Crystal  System  Functional  Remark  Result
amorphous In-Zn oxide (In:Zn = 2:1)  In atom (bonded to 5 O at 2.02 to 2.21 Å), defect-free, quenched sample 6  HSE06 on r2SCAN geometries  such values missed their lab check, which had only other elements; a learned potential made the glass  quadrupole coupling C_Q of ¹¹⁵In 177 MHz
amorphous-phase In2O3  In atom (neighbours O at 2.11, 2.21, 2.22, 2.23, 2.45 and 2.51 Å; H at 1.92 Å; nearest metal In at 3.33 Å; 1.92 Å from the defect) at an O vacancy with one H 3.8 Å away (charge -1; as H on metal; the missing O was bonded to 3 In; the metals nearest to the vacant site are In at 1.8 Å, In at 1.9 Å, In at 2.2 Å, In at 3.5 Å and In at 3.5 Å)  HSE06 on r2SCAN geometries  such values missed their lab check, which had only other elements; a learned potential made the glass; it may ionize in a larger cell; metals trap two of the electrons, and in HSE06 such forms are almost never as stable as charge +1  quadrupole coupling C_Q of ¹¹⁵In 221 MHz; field-gradient asymmetry η 0.46
amorphous indium-gallium oxide (2:1 In:Ga)  In atom (bonded to 6 O; 3.89 Å from the defect) at an O vacancy (charge 0; the missing O was bonded to 2 In and 1 Ga; nearest metals Ga at 1.5 Å, In at 1.9 Å, In at 2.4 Å, In at 3.2 Å and Ga at 3.3 Å)  HSE06 on r2SCAN geometries  such values missed their lab check, which had only other elements; a learned potential made the glass  quadrupole coupling C_Q of ¹¹⁵In -370 MHz
amorphous indium-gallium oxide (3:1 In:Ga)  In atom (with a share of the trapped electrons; neighbours O at 2.10, 2.15 and 2.24 Å; nearest metal In at 2.95 Å; 3.26 Å from the defect) at interstitial H (charge -1; as a hydroxyl; nearest metals Ga at 2.3 Å, In at 2.7 Å, In at 2.8 Å, In at 2.9 Å and In at 3.1 Å)  LAK on r2SCAN geometries  such values missed their lab check, which had only other elements; a learned potential made the glass; metals trap two of the electrons, and in HSE06 such forms are almost never as stable as charge +1; includes a lasting rearrangement of the glass  quadrupole coupling C_Q of ¹¹⁵In -290 MHz; field-gradient asymmetry η 0.80
a-InGaZnO (In:Ga:Zn = 3:2:1)  In atom (bonded to 6 O at 2.12 to 2.22 Å), non-defective cell, melt-quench realization 6  HSE06 on r2SCAN geometries  such values missed their lab check, which had only other elements; a learned potential made the glass  quadrupole coupling C_Q of ¹¹⁵In -86 MHz
a-InGaZnO (In:Ga:Zn = 3:1:1)  In atom (bonded to 6 O; 3.50 Å from the defect) at an O vacancy holding two H (charge +2; as one H on metal and a hydroxyl; the missing O was bonded to 1 In and 2 Ga; nearest metals Ga at 1.9 Å, Ga at 2.2 Å, In at 2.8 Å, In at 3.4 Å and In at 3.5 Å)  LAK on r2SCAN geometries  such values missed their lab check, which had only other elements; a learned potential made the glass  quadrupole coupling C_Q of ¹¹⁵In 146 MHz
a-InGaZnO (In:Ga:Zn = 10:1:1)  In atom (with a share of the trapped electrons; neighbours O at 2.15, 2.17 and 2.22 Å; nearest metal In at 2.98 Å; 1.74 Å from the defect) at an O vacancy holding one H (charge -1; as H on metal; the missing O was bonded to 4 In; nearest metals In at 1.7 Å, In at 1.9 Å, In at 2.6 Å, In at 2.6 Å and In at 4.0 Å)  LAK on r2SCAN geometries  such values missed their lab check, which had only other elements; a learned potential made the glass; it may ionize in a larger cell; metals trap two of the electrons, and in HSE06 such forms are almost never as stable as charge +1  quadrupole coupling C_Q of ¹¹⁵In -293 MHz; field-gradient asymmetry η 0.62
amorphous indium-gallium oxide (1:1 In:Ga)  In atom (bonded to 5 O; 3.35 Å from the defect) at an O vacancy (charge +2; the missing O was bonded to 1 In and 2 Ga; nearest metals In at 2.4 Å, Ga at 2.9 Å, In at 3.3 Å, Ga at 3.4 Å and Ga at 3.5 Å)  r2SCAN  such values missed their lab check, which had only other elements; a learned potential made the glass; includes a lasting rearrangement of the glass  quadrupole coupling C_Q of ¹¹⁵In 205 MHz; field-gradient asymmetry η 0.49
amorphous indium-zinc oxide (5:1 In:Zn)  In atom (bonded to 5 O; 3.80 Å from the defect) at interstitial H (charge -1; as H on metal; nearest metals In at 1.9 Å, In at 2.0 Å, In at 2.9 Å, Zn at 3.1 Å and Zn at 3.4 Å)  LAK on r2SCAN geometries  such values missed their lab check, which had only other elements; a learned potential made the glass; usually not the lowest form at this charge  quadrupole coupling C_Q of ¹¹⁵In 198 MHz
amorphous indium-gallium oxide (1:2 In:Ga)  In atom (bonded to 6 O; 3.78 Å from the defect) at an O vacancy (charge 0; the missing O was bonded to 2 In and 2 Ga; nearest metals In at 1.8 Å, Ga at 2.1 Å, Ga at 2.1 Å, In at 2.6 Å and Ga at 3.3 Å)  LAK on r2SCAN geometries  such values missed their lab check, which had only other elements; a learned potential made the glass  quadrupole coupling C_Q of ¹¹⁵In -257 MHz
a-InGaZnO (In:Ga:Zn = 5:1:6)  In atom (bonded to 6 O; 3.40 Å from the defect) at an O vacancy (charge +2; the missing O was bonded to 4 Zn; nearest metals Zn at 2.5 Å, Zn at 2.6 Å, Zn at 2.6 Å, Zn at 2.9 Å and Zn at 3.0 Å)  r2SCAN  such values missed their lab check, which had only other elements; a learned potential made the glass  quadrupole coupling C_Q of ¹¹⁵In -227 MHz; field-gradient asymmetry η 0.79
amorphous indium-zinc oxide (1:5 In:Zn)  In atom (bonded to 4 O and 1 H; to 5 O without the defect; 2.34 Å from the defect) at an O vacancy holding two H (charge +2; as one H on metal and a hydroxyl; the missing O was bonded to 2 In and 2 Zn; nearest metals Zn at 1.8 Å, In at 2.4 Å, In at 2.4 Å, Zn at 2.8 Å and Zn at 3.6 Å)  r2SCAN  such values missed their lab check, which had only other elements; a learned potential made the glass  quadrupole coupling C_Q of ¹¹⁵In -239 MHz; field-gradient asymmetry η 0.45